Computed values

With LDA, we obtain for Zr2NaPTe2 (R-3m, #166) (in the unit cell of NaZr2AsTe2) a density of states within about 0.2 eV of the Fermi energy of 0.292 states/eV per atom.
With PBEsol, we obtain for Fe2Y2CSi2 (C2/m, #12) (3 GPa) a density of states within about 0.2 eV of the Fermi energy of 0.461 states/eV per atom.
With HSE06, we obtain for CuPdZr2 (P4/mmm, #123) a density of states within about 0.2 eV of the Fermi energy of 0.724 states/eV per atom and a mean Fermi speed of 3.537 10⁵ m/s.
Calculations on RhNiMg4 (Cmmm, #65) ((010) plane strained biaxially by -1%) with r2SCAN yield a density of states within about 0.2 eV of the Fermi energy of 0.357 states/eV per atom, a strain energy Es of 1.321 meV per atom and an average in-plane stress (tensile positive) of -1.280 GPa.
With MS-PBEl, we obtain for BiCuPdO (P4/nmm, #129) a density of states within about 0.2 eV of the Fermi energy of 0.524 states/eV per atom.
Calculations on Hf2ZnN (P63/mmc) (at 6 GPa) with PBEsol yield a density of states within about 0.2 eV of the Fermi energy of 0.412 states/eV per atom.
With optB88-vdW, we obtain for Ag3In2Sr (P6/mmm, #191) a density of states within about 0.2 eV of the Fermi energy of 0.459 states/eV per atom.
Calculations on BAs (P63/mmc) with HSE06 yield a density of states within about 0.2 eV of the Fermi energy of 0.268 states/eV per atom and a mean Fermi speed of 12.73 10⁵ m/s.
With PBEsol+SOC, we obtain for GaPdRuTi (I-4m2, #119) a density of states within about 0.2 eV of the Fermi energy of 0.325 states/eV per atom and a mean Fermi speed of 5.410 10⁵ m/s.
With rev-vdW-DF2, we obtain for W2Rh (Fd-3m) (on the lattice of Cr2Rh) a density of states within about 0.2 eV of the Fermi energy of 0.526 states/eV per atom.
With PBEsol, we obtain for Ni2Nb (Immm, #71) a density of states within about 0.2 eV of the Fermi energy of 0.722 states/eV per atom, a mean Fermi speed of 3.873 10⁵ m/s, a G_VRH of 67.63 GPa, a Hill-averaged Young's modulus of 183.8 GPa, a ν (Hill average) of 0.359 and a polycrystalline longitudinal elastic wave velocity vl of 5.777 km s⁻¹.
Calculations on γ′-trinickel aluminide ((110) plane strained biaxially by +3.6%) with WC yield a density of states within about 0.2 eV of the Fermi energy of 0.988 states/eV per atom and a mean Fermi speed of 2.240 10⁵ m/s.
With r2SCAN, we obtain for W2Rh2CuAl3 (P4mm) a density of states within about 0.2 eV of the Fermi energy of 0.486 states/eV per atom.
Calculations on Hf2WAl3 (R-3m) (+1.5% uniaxial strain along [0001]) with r2SCAN yield a density of states within about 0.2 eV of the Fermi energy of 0.578 states/eV per atom, a strain energy Es of 2.848 meV per atom and an applied uniaxial stress (σ > 0 for tension) of 3.515 GPa.
With r2SCAN, we obtain for Fe2Pt3Mn (C2/m) (remark: not the ground state) a density of states within about 0.2 eV of the Fermi energy of 0.603 states/eV per atom, a spin polarization near the Fermi level of -50.59 % and a maximum local spin moment of 4.034 μ_B.
With r2SCAN+rVV10, we obtain for CuAgPS4 (I-4, #82) ((001) plane strained biaxially by -4.5%) a density of states within about 0.2 eV of the Fermi energy of 0.905 states/eV per atom, a strain energy Es of 7.471 meV per atom and an average in-plane stress (tensile positive) of -0.773 GPa.
Calculations on Pd4Nb (I4/m, #87) with MS2 yield a density of states within about 0.2 eV of the Fermi energy of 0.771 states/eV per atom.
Calculations on TaGe2 (P4/nmm) with r2SCAN yield a density of states within about 0.2 eV of the Fermi energy of 0.345 states/eV per atom, an orientationally averaged unscreened plasma frequency of 4.321 eV, an ab-plane unscreened plasma frequency of 4.971 eV, a free-carrier plasma energy in the c direction of 2.564 eV, a bulk resistivity × MFP, directional mean of 16.17 10⁻¹⁶ Ω m² and a basal-plane ρλ of 12.14 10⁻¹⁶ Ω m².
Calculations on Mo3V3Ge2 (R32, #155) with TM yield a density of states within about 0.2 eV of the Fermi energy of 0.423 states/eV per atom.
Calculations on Ga2Co3Ge (Cmmm, #65) (shear strain of +1.2% between the [100] and [001] directions) with HSE06 yield a density of states within about 0.2 eV of the Fermi energy of 0.278 states/eV per atom, a spin polarization near the Fermi level of -4.72 %, a maximum local spin moment of 1.032 μ_B, a strain energy Es of 0.444 meV per atom and a shear stress τ of 0.986 GPa.
Calculations on rock-salt tantalum carbide (Fm-3m, #225) ((110) plane strained biaxially by -1%) with SCAN yield a density of states within about 0.2 eV of the Fermi energy of 0.296 states/eV per atom and a mean Fermi speed of 9.992 10⁵ m/s.
Calculations on AgPdO2 (Pmmm, #47) ((001) plane strained biaxially by +2%) with rev-vdW-DF2 yield a density of states within about 0.2 eV of the Fermi energy of 0.411 states/eV per atom, a mean Fermi speed of 3.321 10⁵ m/s, a strain energy Es of 4.356 meV per atom and an average in-plane stress (tensile positive) of 2.788 GPa.
With PBEsol+SOC, we obtain for ZnTiSc (P4/nmm, #129) a density of states within about 0.2 eV of the Fermi energy of 0.943 states/eV per atom.
Calculations on dicobalt nitride (Co2N) (Pnnm, #58) (shear strain of +3.6% between the [001] and [100] directions) with HSE06 yield a density of states within about 0.2 eV of the Fermi energy of 0.414 states/eV per atom, a strain energy Es of 4.597 meV per atom and a shear stress τ of 4.687 GPa.